First-principles data

* Ti2RhCuAl8 (P4/mmm), substitutional Hg on the Al site (next to 5 Al, 2 Rh and 2 Ti), 1 in 16: PET-MAD-S 1.6 (machine-learned potential) substitution energy 0.76 eV